First-principles data

## Si in Fd-3m, Cr on Si's site at the perfect screw dislocation, Burgers vector 1/2⟨110⟩, line along ⟨110⟩, core structure: glide set, reconstructed with a double period, one defect per 15.4 Å of line
HSE06 on r2SCAN geometries results
remark: the same calculation in r2SCAN missed its lab check
defect–dislocation binding energy at midgap E_F, q = -1 at the core and q = 0 in the bulk, positive for attraction: 1.20 eV
segregation energy to the dislocation for charge state 0, sign chosen so that positive means attraction: 0.95 eV
segregation energy to the dislocation for charge state -1, sign chosen so that positive means attraction: 1.50 eV

## GaAs in F-43m, Si on As's site at the Ga core of the Frank partial of vacancy type, Burgers vector 1/3⟨111⟩, line along ⟨110⟩, fault plane (111), lowest core structure found, one defect per 16.0 Å of line
r²SCAN results
remark: this method missed its lab check in Si; includes the potential of a charged line, which depends on the cell
dislocation binding energy for a Fermi level 0.09 eV above the valence band maximum, positive if attractive: 0.29 eV
dislocation binding energy for a Fermi level 0.85 eV above the valence band maximum, positive if attractive: 0.24 eV

## SiC in F4̄3m, substitutional Ni on the Si site at the Si-core 90° Shockley partial, Burgers vector 1/6⟨112⟩, line along ⟨110⟩, glide plane (111), core structure: glide set, with the double-period reconstruction, one defect per 12.3 Å of line
r²SCAN results
remark: this method missed its lab check in Si
dislocation binding energy for a Fermi level 0.52 eV above the valence band maximum, positive if attractive: 2.66 eV
dislocation binding energy for a Fermi level 1.72 eV above the valence band maximum, positive if attractive: 1.92 eV